DFT results

With r²SCAN+rVV10//rev-vdW-DF2, we obtain for atomic I adsorbed on Al-terminated θ-CuAl2(001) precovered with 15.7 Al per nm² (surface cell area 1.46 nm²) (remark: the same calculation in rev-vdW-DF2 missed its lab check on clean surfaces) an adsorption energy (negative if bound) of -2.85 eV and a change in adsorption energy from the clean surface (positive if weaker) of 0.13 eV.
Calculations on a wurtzite Zn0.67Mg0.33O(0001) film sandwiched between two Ta(110) electrodes under short-circuit boundary conditions (8 layers of cations, ordered alloy, minority-cation zigzag chains, bcc Ta electrode at the film's in-plane lattice constant, monodomain) with HSE06 band edges on the r²SCAN+rVV10 line-up (remark: this method missed its lab check; an interface reacted; carriers spilled into the film in r2SCAN+rVV10, so barriers and fields reflect a pinned band edge, not the interface) yield an electron barrier (interface that the polarization points away from) of -0.02 eV, an electron barrier (interface that the polarization points toward) of 0.09 eV, a hole barrier (interface that the polarization points away from) of 3.48 eV and a hole barrier (interface that the polarization points toward) of 3.37 eV.
With r²SCAN+rVV10, we obtain for the reaction BH3(g) → BH2* + H* (dissociative adsorption) at two neighbouring top atoms (bare C and bare C) on diamond (111) (H-terminated apart from the reacting site) (0.88 nm² surface cell) (remark: this method missed its lab check on barriers; a spin crossing wasn't calculated; no saddle was found) an activation barrier (from the start of the path) of 0.00 eV.
Calculations on interstitial O near the interface of amorphous HfO2 on amorphous InGa3Zn2O8 (0.1 Å into the amorphous HfO2 from interface 2, bonded to 1 Hf + 2 O at charge +2, bonded to 2 Hf + 1 In at charge -2) with hybrid DFT (HSE06) (remark: one site in one model; this method missed its lab check) yield an effective correlation energy U (charge +1) of 0.07 eV and an effective correlation energy U (charge 0) of 1.59 eV.
With HSE06 at r²SCAN's lattice, we obtain for interstitial H in theta-Al2O3 (space group C2/m) (charge -1, Cs symmetry, local vibrational mode: the 2nd highest of 3) a harmonic wavenumber of 1788 cm-1.
Calculations on the reaction GeCl3* + H* → GeCl2* + HCl(g) (elimination from an adsorbed fragment; the group's Cl leaves with the other site's H) at neighbouring atoms of two dimers in one row (Ge-GeCl3 and Ge-H) on otherwise H-covered Ge(001) with a (2×1) reconstruction (2.56 nm² surface cell) with rev-vdW-DF2//r²SCAN+rVV10 (remark: not checked against measurements; the path's product lies well above the lowest) yield a reaction energy (to the separated products) of 1.91 eV, a reaction energy (to the adsorbed products, before desorption) of 1.71 eV and a desorption energy of the gaseous product of 0.19 eV.
With DD-PBE0 on HSE06 geometries, we obtain for Li on Ga's site next to S on O's site in β-Ga2O3 (space group C2/m) (charge -1, spin 1/2, on the Ga site with 4 O at a mean 1.84 Å and the O site with 3 Ga at a mean 1.91 Å, about Cs symmetry, nucleus: S with 2 Ga at 2.30 Å and 1 Li at 2.37 Å, part of the defect and with the most spin) (remark: this charge is never the stable one) a quadrupole coupling eQVzz/h of ³³S of -36.7 MHz and a net spin on the atom (in its Voronoi cell) of 0.754 electrons.
With r²SCAN+rVV10//rev-vdW-DF2, we obtain for the reaction Ti(C6H6)2(g) + 2/3 Si3H8(g) → TiSi2(s) + C6H6(g) + 3 C2H2(g) + 8/3 H2(g) (remark: this method missed its lab check, putting depositions too far uphill) an electronic reaction energy of 5.52 eV, a reaction free energy with each gas at 1 bar (200 °C) of 1.90 eV, a reaction free energy with each gas at 1 bar (300 °C) of 1.22 eV and a reaction free energy with each gas at 1 bar (400 °C) of 0.54 eV.
Calculations on a pair made of a substitutional yttrium impurity at the zirconium site and an oxygen vacancy defect in zircon-type ZrSiO4 (charge +1, atom: Zr with 7 O at 2.07 to 2.40 Å, 2.4 Å from the defect) with DFT (r2SCAN) yield a Bader charge of Zr (ground state) of 2.74 e and a change in the Bader charge of Zr (from the perfect crystal) of -0.01 e.
Calculations on calcium diffusion via vacancies in TiRu (space group Pm-3m, cubic) (initial configuration Ca on Ru site plus V(Ru), ground-state pair has Ca shifted to the Ti site) with RPBE on r²SCAN geometries (remark: not checked against measurements; a structure wasn't relaxed in its final electronic state; may not be converged with the cell's size; the host rearranges differently round the pair and the lone vacancy) yield a solute-vacancy binding energy (positive if they attract) of 0.29 eV.
Calculations on an O atom (bonded to 2 Ga and 1 Zn at 1.85 to 2.11 Å) in amorphous Ga-Zn-O with Ga:Zn = 1:1 (pristine, quenched model 6) with LAK on r²SCAN geometries (remark: such values missed their lab check; a learned potential made the glass) yield a quadrupole coupling C_Q of ¹⁷O of 4.80 MHz.
Calculations on the addition of one SO4²⁻ to aqueous [Ag(SO4)(H2O)3]⁻, giving [Ag(SO4)2]³⁻ with release of 3 H2O (ligand, in any protonation state: sulfate) with ωB97M-V/SMD//B3LYP-D4 with no outer waters (remark: this method missed its lab check; the method's mean absolute error on like measurements is 9.3 log units; a structure keeps a stray imaginary mode) yield a log10 of the binding constant at 25 °C of 2.3 and a standard Gibbs energy of reaction at 25 °C of -13.0 kJ/mol.
With r²SCAN+rVV10, we obtain for one Nb atom on free-standing monolayer 1T-SnS2 with two S vacancies, one in each face and as close as they can be (remark: this method missed its lab check) an energy relative to the free atom (at the transition state for passing through) of -5.13 eV, an energy relative to bulk Nb (at the transition state for passing through) of 1.63 eV and an energy relative to an adatom on the pristine sheet (at the transition state for passing through) of 0.29 eV.
With LAK on r²SCAN geometries, we obtain for an O atom (bonded to 3 In and 1 Zn; 3.85 Å from the defect) at an O vacancy (charge +2; the missing O was bonded to 2 In and 1 Zn; nearest metals Zn at 2.3 Å, In at 2.3 Å, In at 2.5 Å, Zn at 3.0 Å and Zn at 3.1 Å) in amorphous In-Zn-O with In:Zn = 5:1 (remark: such values missed their lab check; a learned potential made the glass) a quadrupole coupling C_Q of ¹⁷O of 1.97 MHz.
With optB88-vdW on rev-vdW-DF2 geometries, we obtain for an ordered monolayer of the alcohol C18H38O (R-OH → RO* + ½ H2, R = octadecyl) on pristine Al(111) (1-molecule cell, 4.84 molecules/nm²) (remark: not checked against measurements; a thicker slab binds a little more weakly) a reaction energy per molecule (from the uncoated surface and the gas, negative if favourable) of -3.31 eV.
With r²SCAN on HSE06 geometries, we obtain for a pair made of a substitutional germanium impurity at the aluminum site and a substitutional oxygen impurity at the nitrogen site in wurtzite AlN (space group P63mc, hexagonal) (q = -1, S = 1/2, approximately C1 symmetry) (remark: this charge is never the stable one) a net spin on all the Al atoms of 0.30 electrons, a net spin on all the Ge atoms of 0.33 electrons, a net spin on all the N atoms of 0.34 electrons and a net spin on all the O atoms of 0.02 electrons.
Calculations on V_O + H near the interface of a-La2O3 on a-SiO2 (within non-crystalline SiO2, 1.6 Å from interface no. 1) with hybrid DFT (HSE06) (remark: one site in one model; shallow levels aren't counted; the passivant doesn't stay bonded at the defect; the defect moves or rebonds away from this site; its depth differs with its charge) yield a stable charge with the Fermi level at the VBM of amorphous La2O3 of 3 e and a stable charge with the Fermi level at the CBM of amorphous La2O3 of -1 e.
With B3LYP-D4/C-PCM, we obtain for the intermediate species in Si–O bond rupture through attack of H2PO4⁻ on Si(OSiH3)3-OSiH3 (a molecular model of SiO2) in aqueous medium (3 further explicit waters, etchant at 1 mol/L, associative path; at this point: adduct) a Si-O distance (bond to the leaving group) of 1.685 Å.
Calculations on the insertion channel of the gas-phase SiF2 + RuCl4 reaction leading to Ru(SiClF2)Cl3 with ωB97X-D3(BJ) yield a Hirshfeld charge on the Ru in the product of 0.37 e and a Hirshfeld charge on the Si in the product of 0.34 e.
Calculations on an O atom (in C2H7O3Sn; bonded to H and Sn) of the adsorbed product of the step O-Sn(OMe)3* + H2O → O-Sn(OH)(OMe)2* + MeOH (earlier: Sn(OMe)4 monomer binds at O-H and loses OMe as MeOH) on amorphous InGaZnO4 with 6.9 OH per nm² (coverage 0.86 per nm²) with HSE06 ΔSCF on r²SCAN+rVV10 geometries (remark: its lab check passed, but had no case like this; one small patch, and a learned potential made the glass; the surface is metastable, as it has a lower form; the product may have lower forms) yield a core-level O 1s binding energy (from the vacuum level of the adsorbate-free surface, calibrated to one measured line) of 536.84 eV and a core-level O 1s binding-energy shift (relative to the substrate's own line) of 2.30 eV.
Calculations on cubic zinc-blende AlN with 4.17% of the cations substituted by Fe (cell and ions relaxed to zero stress, single Al46Fe2N48 SQS cell) with HSE06 on r²SCAN+rVV10 geometries (remark: this method missed its lab check) yield a calculated band gap (counting any defect levels) of 3.53 eV.
Calculations on an In atom (bonded to 6 O; 3.88 Å from the defect) at interstitial H (charge +1; as a hydroxyl; nearest metals In at 2.4 Å, In at 2.4 Å, In at 2.5 Å, In at 2.7 Å and In at 3.5 Å) in non-crystalline In2O3 with DFT (r2SCAN) (remark: such values missed their lab check, which had only other elements; a learned potential made the glass; the structure isn't a minimum in HSE06; the sign means little, as η is near 1) yield a quadrupole coupling C_Q of ¹¹⁵In of -150 MHz and a field-gradient asymmetry η of 0.99.
With r²SCAN+rVV10, we obtain for the etch step (*Si)2SiF2 + Cl2(g) → (*Si)SiClF2 + *SiCl (Cl2 breaking the Si-Si back bond; once the site has reacted with 1 F2) on (2×1)-reconstructed Si(100) surface with each dimer atom capped by a single F (1.18 nm² surface cell) (remark: not checked against measurements; the molecule's second half may instead land elsewhere or escape) a reaction energy (from the separated reactants to the product) of -2.59 eV.
With DFT (r2SCAN), we obtain for an O atom (bonded to 1 In, 1 Ga and 1 Zn; 2.97 Å from the defect) at an O vacancy holding one H (charge +1; as H on metal; the missing O was bonded to 2 In and 2 Zn; nearest metals Zn at 2.0 Å, In at 2.3 Å, In at 2.3 Å, Zn at 3.0 Å and Zn at 3.1 Å) in a-InGaZnO (In:Ga:Zn = 2:1:3) (remark: not checked against measurements; a learned potential made the glass; without the cell's charged background, about 0.2 eV higher per unit of positive charge; with the core hole its sign may differ) an initial-state O 1s binding-energy shift (relative to its element's mean in the defect-free film) of -0.15 eV and an initial-state O 1s binding-energy shift (relative to the same atom without the defect) of 0.18 eV.
With BEEF-vdW on rescaled rev-vdW-DF2 geometries, we obtain for Nb in place of one Co atom 0.9 Å below the Co/Si-terminated CoSi(100) surface (remark: the same calculation in rev-vdW-DF2 missed its lab check on pure metals; the clean slab may be magnetic) a substitution energy (Nb taken from solid Nb, Co returned to ferromagnetic solid Co) of 0.85 eV.
With PBEsol on r²SCAN geometries, we obtain for calcium diffusion via vacancies in TiSi (space group Pnma, orthorhombic) (replacing silicon, paired with a silicon vacancy, with b < c < a) (remark: not checked against measurements; the host rearranges differently round the pair and the lone vacancy; in the lowest pair an atom of Ti has filled the Si vacancy and left its own site empty) a solute-vacancy binding energy (positive if they attract) of 1.71 eV.
With hybrid DFT (HSE06), we obtain for substitutional nitrogen (N_O) near the interface in an amorphous Al2O3-on-InGaZn4O7 stack, both layers amorphous (1.0 Å into the amorphous InGaZn4O7 from interface 1, at a site bonded to 1 Al + 2 Ga + 1 Zn, Fermi level at the VBM of amorphous InGaZn4O7, against N2 molecules and O2 molecules) (remark: one site in one model; a nearby site is lower; a lower state of another sort isn't counted; includes a wider rearrangement of the stack; not converged with the cell's size; an unsure charge correction; not checked against measurements) a formation energy (charge +5) of -1.25 eV.
With rev-vdW-DF2//r²SCAN+rVV10, we obtain for the reaction Cd(HCOO)* + F* → Cd vacancy + CdF(HCOO)(g) at a top Cd atom (originally bonded to 7 F) on CdF2 surface with (111) orientation (1.50 nm² surface cell) (remark: not checked against measurements; a state may be metastable) a desorption energy of the etch product of 3.69 eV.
Calculations on *CH3NC(CH3)N → *CH3NC(CH2)N + *H on NiAl(100) (Al-terminated) with r²SCAN+rVV10//rev-vdW-DF2 (remark: the same calculation in rev-vdW-DF2 missed its lab check) yield an activation barrier from the adsorbed reactant of 1.25 eV.
With r²SCAN+rVV10, we obtain for the etch step (*O)Si(OH)3 + H2O(g) → *OH + Si(OH)4(g) (H2O breaking the last Si-O back bond; once the site has reacted with 2 H2O) on amorphous Si2N2O with 1.7 NH2, 3.4 OH and 3.4 NH per nm² (at the Si that starts bonded to O at 1.62, O at 1.62, O at 1.63 and O at 1.63 Å, whose 1.62 Å bond breaks, 1.18 nm² cell) (remark: one patch of a glass that a learned potential made; one site of one small amorphous model; the surface is metastable, as it has a lower form) a highest occupied level of the slab (before the step, relative to vacuum) of -5.84 eV and a lowest unoccupied level of the slab (before the step, relative to vacuum) of -1.36 eV.
Calculations on gaseous Ti(OMe)3(SMe2) (name: (dimethyl sulfide)trimethoxotitanium) with ωB97M-V//ωB97X-D3(BJ) (remark: not checked against measurements) yield an adiabatic ionization energy of 5.11 eV.
With DFT (r2SCAN), we obtain for an O atom (bonded to 2 Ga and 1 Zn; 2.29 Å from the defect) at interstitial H (charge -1; as H on metal; nearest metals Ga at 1.6 Å, Zn at 1.8 Å, Ga at 2.9 Å, Ga at 3.2 Å and In at 3.4 Å) in a-InGaZnO (In:Ga:Zn = 3:2:1) (remark: not checked against measurements; a learned potential made the glass; usually not the lowest form at this charge; without the cell's charged background, about 0.2 eV higher per unit of positive charge; with the core hole its sign may differ) an initial-state O 1s binding-energy shift (relative to its element's mean in the defect-free film) of 0.05 eV and an initial-state O 1s binding-energy shift (relative to the same atom without the defect) of -0.24 eV.